Calculated properties

At the HSE06 level, an O vacancy near the interface of amorphous HfO2 on amorphous InGaZn4O7 (1.0 Å into the amorphous HfO2 from interface 1, at a site bonded to 2 Hf + 1 Zn) (remark: one site in one model; shallow levels aren't counted; the defect moves or rebonds away from this site; a lower structure may be missing) shows a Fermi-level-independent charge state in the band gap of amorphous InGaZn4O7 of 2 e.